Simulation summary

| crystal | system | theory | remark | height of the mobile cation above the layer's middle [Å] |
|---|---|---|---|---|
| CuInP2S6 monolayer (CuInP2S6-type) | +4% equibiaxial strain, geometry optimization from a polar initial guess, dipole moment upward | r2SCAN+rVV10 | this method missed its lab check | 1.348 |